Computed values

HISS predicts that a neutral Mg vacancy in MgYSn2 in P4/mmm (32-atom cell) has an electronic density of states near the Fermi level (within about 0.4 eV) of 0.399 states/eV per atom.
r2SCAN meta-GGA gives the Ba-Al compound Ba2Al in C2/m an electronic density of states near the Fermi level (within about 0.2 eV) of 1.214 states/eV per atom.
GAM predicts that the (100) surface plane of cadmium tin tungsten oxide (CdSnWO6) in P42nm (film 7.3 angstroms in thickness) (remark: doubtful: it includes the strain energy of another functional's geometry) has a surface formation energy of 0.6 J m⁻².
SG4 predicts that the (100) surface plane of Au-Cu-Al compound Au7CuAl2 in I4/mmm (film 4.1 angstroms in thickness) has an electronic density of states near the Fermi level (within about 0.2 eV) of 0.355 states/eV per atom.
HSE06 hybrid DFT gives BaSrNH in Cm (remark: doubtful: it includes the strain energy of another functional's geometry) a mixing energy relative to Ba2NH and Sr2NH in the P-3m1 structure of 4.933 meV atom⁻¹.
r2SCAN meta-GGA gives the Y-Ga compound YGa3 in R-3m an a-axis length of 6.210 angstrom, a unit-cell parameter c of 27.46 angstrom, a crystallographic density Dx of 6.477 g/cm^3, an avg. NN distance rNN of 2.783 angstrom and a closest atom–atom distance of 2.614 angstrom.
HSEsol predicts that the (110) surface plane of potassium indium bromide (K3In2Br5) in I4/mmm (film 9.8 angstroms in thickness) has an electron affinity χ of 2.2 eV.
HSE06 hybrid DFT gives the (010) surface plane of Zr-In compound Zr5In in Cmmm (film 6.8 angstroms in thickness) a work function of 3.7 eV.
DFT (PBEsol) predicts that a B5P2AsSb2(100) slab in C2 (film 3.8 angstroms in thickness) (remark: doubtful) has a work function of 4.6 eV.
rev-vdW-DF2 predicts that the (11-20) surface plane of tantalum tin selenide (TaSnSe2) in P63/mmc (film 5.1 angstroms in thickness) (remark: doubtful: it includes the strain energy of another functional's geometry) has a surface formation energy of 1.0 J m⁻².
r2SCAN meta-GGA predicts that the (11-20) surface plane of Ba-Rh-Cu compound BaRhCu2 in R-3m (film 8.5 angstroms in thickness) has a surface formation energy of 1.1 J m⁻².
DFT (PBEsol) predicts that Ta substituting for Hf in GeHfO3 in R3m (1 in 9) has a net magnetic moment of the simulation cell (spin only) of 1 μB and a largest on-site spin moment of 0.300 μB.